Calculated properties

Task: estimate the DD-RSH-CAM with spin-orbit coupling result for MgZnS2 [P-4m2].
Answer: theoretical DD-RSH-CAM direct–fundamental gap difference Eg,dir − Eg 0.00 eV

Task: estimate the DD-RSH-CAM with spin-orbit coupling result for tetragonal ZnCd2MgTe4 [I-4, No. 82].
Answer: theoretical DD-RSH-CAM direct–fundamental gap difference Eg,dir − Eg 0.00 eV

Task: estimate the DD-RSH-CAM with spin-orbit coupling result for tetragonal ReNaO4 [I4_1/a, No. 88].
Answer: theoretical DD-RSH-CAM direct–fundamental gap difference Eg,dir − Eg 0.00 eV

Q: What does DD-RSH-CAM with spin-orbit coupling give for orthorhombic Nb3KO8 [Cmcm, No. 63]?
A: The theoretical DD-RSH-CAM direct–fundamental gap difference Eg,dir − Eg is 0.14 eV.

Task: estimate the DD-RSH-CAM with spin-orbit coupling result for monoclinic MgAg2SiS4 [Pc, No. 7].
Answer: theoretical DD-RSH-CAM direct–fundamental gap difference Eg,dir − Eg 0.12 eV

Q: What does DD-RSH-CAM with spin-orbit coupling give for tetragonal Zn2GeS4 [I-42m, No. 121]?
A: The theoretical DD-RSH-CAM direct–fundamental gap difference Eg,dir − Eg is 0.00 eV.

Task: estimate the DD-RSH-CAM with spin-orbit coupling result for trigonal InGeS3 [P-31m, No. 162].
Answer: theoretical DD-RSH-CAM direct–fundamental gap difference Eg,dir − Eg 0.76 eV